First-principles data

1. (111) surface of TiN with a full NH overlayer where the next nitrogen layer would lie, O atom (in CH3O3S, which has no bond to the surface; bonded to S; accepting an H bond from N; one of 3 alike) of reacted MeSO3H (split into CH3O3S (with no bond to the surface) and H (on N)), adsorbate coverage of 1.08 per nm²: r2SCAN ΔSCF on r2SCAN+rVV10 geometries (remark: its lab check passed, but had no case like this; an idealized termination; other products may be lower; the hole is probably overscreened in this small cell) O 1s BE (vs. E$_F$, one-point calibration to experiment) 531.45 eV
2. formation of COOH* and H* from HCOOH* on the Ru(0001) slab with Cp preadsorbed at a surface density of 1.3 nm⁻², cell cross-section 1.59 nm^2: optB88-vdW//rev-vdW-DF2 (remark: the same calculation in rev-vdW-DF2 missed its lab check on clean surfaces' barriers; the clean surface's cell may differ in width) transition-state energy relative to that on the clean surface, both referenced to the gas phase 0.02 eV
3. gaseous SnClBr3, name: tribromochlorotin: binary-encounter-Bethe (BEB) theory on G0W0 levels//ωB97X-D3(BJ) (remark: not checked against measurements) electron energy E$_{max}$ at peak ionization cross section 62 eV
4. vacuum-separated Hf$_{0.5}$Zr$_{0.5}$O$_2$ (001) slab containing 6 cation planes and constructed from the antipolar orthorhombic structure (space group Pbca), alternating Hf/Zr planes, NH replacing O at a coverage of 2 per 53 Å² per side, indexed to a 10.0 × 5.2 × 5.1 Å cell: r2SCAN on r2SCAN+rVV10 geometries (remark: not checked against measurements; the bare film is only metastable) total-energy change per substitution of NH for O on the bare film, with uptake of NH$_3$ and release of H$_2$O (negative when energetically favoured) 1.140 eV
5. Ga$_2$O$_3$ (amorphous), O atom (bonded to 3 Ga; 2.63 Å from the defect) at interstitial H (charge -1; as H on metal; nearest metals Ga at 1.5 Å, Ga at 2.5 Å, Ga at 2.8 Å, Ga at 3.0 Å and Ga at 3.2 Å): r²SCAN (remark: such values missed their lab check; a learned potential made the glass; usually not the lowest form at this charge; includes a lasting rearrangement of the glass) electric quadrupole coupling constant C_Q of the O-17 nucleus 3.45 MHz, η (EFG) 0.35
6. rutile GeO$_2$ (P4$_2$/mnm), Rh at the Ge position, charge 0, spin 1/2, about D2h symmetry, nucleus: Ge with 6 O at 1.86 to 1.91 Å, 3.45 Å from the atom with the most spin, mean of 4 alike: PBEsol on HSE06 geometries ⁷³Ge NQCC (eQV_zz/h) 16.1 MHz, spin density integrated over the atom's Voronoi cell 0.000 electrons
7. NTi$_2$ (P4$_2$/mnm), S$_{\mathrm{i}}$ diffusion, at the energy minimum S displaces one N atom and sits on its lattice site: PBEsol on rescaled r2SCAN geometries (remark: not checked against measurements; the lowest interstitial has a host atom off its site, which may take a high barrier to reach; in the undisturbed crystal it would dissolve less, bind to vacancies more strongly and perhaps move faster; reaching this path from the most stable site may cost more) migration energy for three-dimensional diffusion excluding zero-point energy 2.86 eV, ZPE-corrected 3D migration barrier (ZPE from r2SCAN) 2.85 eV
8. SeZn (F$\bar{4}$3m), interstitial Cu at the Zn core of the 30° Shockley partial, Burgers vector 1/6⟨112⟩, line along ⟨110⟩, glide plane (111), core structure: glide set, unreconstructed, one defect per 16.0 Å of line: HSE06 on r2SCAN geometries (remark: the same calculation in r2SCAN missed its lab check in Si; includes the potential of a charged line, which depends on the cell) binding energy to the dislocation (positive = attractive) at a Fermi level 0.62 eV above the VBM -0.06 eV, binding energy to the dislocation (positive = attractive) at a Fermi level 2 eV above the VBM 0.81 eV
9. the reaction MoCp(CO)2(NO)* + O* → MoCp(CO)(NO)* + CO2* on Mo(321) precovered with 10.8 O per nm², 1.67 nm² cell: harmonic transition-state theory on r2SCAN+rVV10//rev-vdW-DF2 (remark: the same calculation in rev-vdW-DF2 missed its lab check on clean surfaces' barriers; the barrier may be too high, as the path starts above the reactants' lowest state; the layer rearranges into a higher form than its reference, and a lower one may exist; may be too fast, as any rise to the separated fragments isn't counted) log10 of the forward reaction rate per site in s⁻¹ at unit coverages and 200 °C -19.3, log10 of the forward reaction rate per site in s⁻¹ at unit coverages and 300 °C -13.7, log10 of the forward reaction rate per site in s⁻¹ at unit coverages and 400 °C -9.7
10. clean (10$\bar{1}$0)-oriented slab of wurtzite ZnO, ligand transfer O* + GeF4 → O-GeF3* + F*, which hands F to a top Zn atom (originally bonded to 3 O), 1.34 nm^2 surface supercell: r2SCAN+rVV10 (remark: the saddle covers only a later part of the step) Bader charge of the reacting Zn at the TS 1.34 e, Bader charge of the reacting O at the TS -1.28 e, Bader charge of the reacting Ge at the TS 2.62 e, Bader charge of the reacting F at the TS -0.75 e
11. monoclinic O$_2$Zr (P2$_1$/c), defect pair of La at the Zr position and Y at the Zr position, charge -1, spin 1/2, about C1 symmetry, nucleus: Zr with 7 O at 2.02 to 2.37 Å, 2.08 Å from the atom with the most spin: HSE06 (remark: this charge is never the stable one; the isotropic part lacks core polarization) b(⁹¹Zr) (axial hf coupling, A∥ = a + 2b) -1.02 MHz
12. gaseous Cr(C6H6)(CO)3⁻, doublet, anion of: (benzene)tricarbonylchromium: ωB97X-D3(BJ) (remark: the ion is at best metastable) minimum Hirshfeld spin population of an individual coordinated CO -0.03, max Hirshfeld ρ$_{spin}$ on one CO ligand 0.02